DFT results

We ran HSE06+D3 on Mn₃HTe₂Br in P222₁ and found that its computed bandgap energy is 1.24 eV.